Compound; Space group; experiment; Theory; Remark; Result
spinel CdCr2O4; Fd-3m; -; RPBE; -; highest phonon at Γ with LO-TO splitting 626 cm⁻¹
CdSiP2; I-42d; -; RPBE; -; highest phonon at Γ with LO-TO splitting 473 cm⁻¹
beta-potassium sulphate; -; -; r²SCAN0; -; highest phonon at Γ with LO-TO splitting 1244 cm⁻¹
tetragonal sodium thiophosphate; P-421c, No. 114; -; HSEsol; -; highest phonon at Γ with LO-TO splitting 585 cm⁻¹
rock-salt barium oxide; -; zone-centre LO phonon 13.02 THz (rock salt, 300 K, inelastic neutron scattering); revPBE+D3; -; "highest phonon at Γ with LO-TO splitting 394 cm⁻¹; LO phonon at Γ 394 cm⁻¹"
rock-salt LiCl; Fm-3m; zone-centre LO phonon 398 cm⁻¹ (NaCl type, infrared reflectivity oscillator fit); r²SCANh; -; "highest phonon at Γ with LO-TO splitting 402 cm⁻¹; LO phonon at Γ 402 cm⁻¹"
rock-salt sodium chloride; Fm-3m, No. 225; zone-centre LO phonon 265 cm⁻¹; r²SCAN; -; "highest phonon at Γ with LO-TO splitting 262 cm⁻¹; LO phonon at Γ 262 cm⁻¹"
alpha′-gallium(III) sulfide; Cc, No. 9; Ga2S3 (γ, F-43m): zone-centre LO phonon 10.8 THz (298 K, infrared reflectivity); BLYP; -; highest phonon at Γ with LO-TO splitting 390 cm⁻¹
pyrochlore yttrium dititanate; -; -; revPBE; -; highest phonon at Γ with LO-TO splitting 737 cm⁻¹
ruthenium(IV) oxide; P42/mnm, No. 136; -; GGA-PBE; the same as without the splitting, since it is a metal in PBE; highest phonon at Γ with LO-TO splitting 678 cm⁻¹
B1 lithium bromide; -; zone-centre LO phonon 325 cm⁻¹ (NaCl type, infrared reflectivity oscillator fit); HSE; -; "highest phonon at Γ with LO-TO splitting 331 cm⁻¹; LO phonon at Γ 331 cm⁻¹"
K2NiF4-type strontium orthotitanate; -; -; r²SCAN; -; highest phonon at Γ with LO-TO splitting 723 cm⁻¹